Simulation summary

With HSE06 with spin–orbit coupling, we obtain for GaAs0.5625Sb0.4375/In0.1875Ga0.8125As on In0.1875Ga0.8125As(001) a ΔEc (In0.1875Ga0.8125As relative to GaAs0.5625Sb0.4375) of -0.331 eV, a ΔEv (GaAs0.5625Sb0.4375 relative to In0.1875Ga0.8125As) of 0.484 eV, a calculated bandgap of GaAs0.5625Sb0.4375 of 0.828 eV and a calculated bandgap of In0.1875Ga0.8125As of 0.981 eV.
With r2SCAN with HSE06 band edges, we obtain for the ScAs/CdTe(001) interface (remark: this method failed a lab check: a barrier's change between two contacts on one III–V crystal; this method failed a lab check: a barrier's change between two nitrides or other such compounds on Si or Ge) a Schottky barrier height for electrons of 1.00 eV and a Schottky barrier height for holes of 0.25 eV.
Calculations on monoclinic Nb2Se3(10-1)/cubic AuZn(100) with r2SCAN+rVV10 yield an interface separation energy of 1.01 J/m^2, a shortest nearest-neighbor distance across the interface of 2.43 angstrom and a contact potential difference of 0.39 eV.
With r2SCAN+rVV10, we obtain for TaN-terminated Ta2N(11−21) covered by TiAl(101) an equilibrium interface separation deq of 2.22 angstrom.